Calculated properties

| compound | symmetry | system | theory | result |
|---|---|---|---|---|
| LiNbO3 | P4mm | +2.25% shear strain between [001] and [110] | MACE-MPA-0 (machine-learned potential) | energy relative to the unstrained cell 0.409 meV/atom; shear stress 0.444 GPa |
| CsNiCl3-type CsCdBr₃ | - | +2% uniaxial strain along [11-20] | PBE+D3(BJ) | energy relative to the unstrained cell 1.047 meV/atom; uniaxial stress, positive in tension 0.476 GPa |